First-principles data

an isolated pair of neutral Sr and Hf atoms (lowest electronic state found, head-on collision, by centre-of-mass energy) was studied in scalar-relativistic Hartree-Fock (remark: not checked against measurements; lacks spin-orbit coupling, which matters here), where its distance of closest approach (at 1 eV) equals 2.630 Å, its distance of closest approach (at 3 eV) equals 2.281 Å, its distance of closest approach (at 10 eV) equals 1.859 Å, its distance of closest approach (at 30 eV) equals 1.531 Å and its distance of closest approach (at 100 eV) equals 1.204 Å. Within scalar-relativistic r2SCAN, the Mn + Rh system (two neutral atoms in free space) (lowest-energy electronic solution found, head-on encounter, energy as E_CM) (remark: not checked against measurements) is found to have a distance of closest approach (at 1000 eV) of 0.599 Å and a distance of closest approach (at 3000 eV) of 0.4199 Å. Within scalar-relativistic LDA, the Co + Zr system (two neutral atoms in free space) (lowest-energy electronic solution found, head-on encounter, energy as E_CM) (remark: not checked against measurements) is found to have a distance of closest approach (at 1000 eV) of 0.593 Å and a distance of closest approach (at 3000 eV) of 0.4137 Å. Within scalar-relativistic MP2, the P + Tl system (two neutral atoms in free space) (lowest-energy electronic solution found, head-on encounter, energy as E_CM) (remark: not checked against measurements) is found to have a distance of closest approach (at 300 eV) of 0.840 Å and a distance of closest approach (at 1000 eV) of 0.599 Å. the Be + Si system (two neutral atoms in free space) (lowest-energy electronic solution found, head-on encounter, energy as E_CM) was studied in scalar-relativistic ωB97M-V (remark: not checked against measurements), where its distance of closest approach (at 1 eV) equals 1.605 Å, its distance of closest approach (at 3 eV) equals 1.483 Å, its distance of closest approach (at 10 eV) equals 1.231 Å, its distance of closest approach (at 30 eV) equals 0.909 Å, its distance of closest approach (at 100 eV) equals 0.621 Å and its distance of closest approach (at 300 eV) equals 0.4235 Å. the Se + Ir system (two neutral atoms in free space) (lowest-energy electronic solution found, head-on encounter, energy as E_CM) was studied in scalar-relativistic LDA (remark: not checked against measurements; lacks spin-orbit coupling, which matters here), where its distance of closest approach (at 1 eV) equals 1.670 Å, its distance of closest approach (at 3 eV) equals 1.629 Å, its distance of closest approach (at 10 eV) equals 1.526 Å, its distance of closest approach (at 30 eV) equals 1.367 Å and its distance of closest approach (at 100 eV) equals 1.143 Å. the C + Cl system (two neutral atoms in free space) (lowest-energy electronic solution found, head-on encounter, energy as E_CM) was studied in scalar-relativistic CCSD(T) (remark: not checked against measurements), where its distance of closest approach (at 1 eV) equals 1.237 Å, its distance of closest approach (at 3 eV) equals 1.191 Å, its distance of closest approach (at 10 eV) equals 1.086 Å, its distance of closest approach (at 30 eV) equals 0.937 Å, its distance of closest approach (at 100 eV) equals 0.728 Å and its distance of closest approach (at 300 eV) equals 0.4952 Å. Within scalar-relativistic ωB97M-V, an isolated pair of neutral Co and Sr atoms (lowest electronic state found, head-on collision, by centre-of-mass energy) (remark: not checked against measurements) is found to have a distance of closest approach (at 1000 eV) of 0.587 Å and a distance of closest approach (at 3000 eV) of 0.4076 Å. Within scalar-relativistic MP2, the Ca + W system (two neutral atoms in free space) (lowest-energy electronic solution found, head-on encounter, energy as E_CM) (remark: not checked against measurements; lacks spin-orbit coupling, which matters here) is found to have a distance of closest approach (at 10 eV) of 1.576 Å, a distance of closest approach (at 30 eV) of 1.344 Å and a distance of closest approach (at 100 eV) of 1.071 Å. the W + Pt system (two neutral atoms in free space) (lowest-energy electronic solution found, head-on encounter, energy as E_CM) was studied in scalar-relativistic PBE0 (remark: not checked against measurements), where its distance of closest approach (at 300 eV) equals 0.998 Å, its distance of closest approach (at 1000 eV) equals 0.769 Å and its distance of closest approach (at 3000 eV) equals 0.584 Å. Within scalar-relativistic ωB97M-V, an isolated pair of neutral C and Pd atoms (lowest electronic state found, head-on collision, by centre-of-mass energy) (remark: not checked against measurements) is found to have a distance of closest approach (at 1 eV) of 1.344 Å, a distance of closest approach (at 3 eV) of 1.284 Å, a distance of closest approach (at 10 eV) of 1.160 Å, a distance of closest approach (at 30 eV) of 0.998 Å, a distance of closest approach (at 100 eV) of 0.798 Å and a distance of closest approach (at 300 eV) of 0.615 Å. an isolated pair of neutral He and Hg atoms (lowest electronic state found, head-on collision, by centre-of-mass energy) was studied in scalar-relativistic CCSD(T) (remark: not checked against measurements), where its distance of closest approach (at 1 eV) equals 1.984 Å, its distance of closest approach (at 3 eV) equals 1.616 Å, its distance of closest approach (at 10 eV) equals 1.248 Å, its distance of closest approach (at 30 eV) equals 0.962 Å, its distance of closest approach (at 100 eV) equals 0.689 Å and its distance of closest approach (at 300 eV) equals 0.486 Å.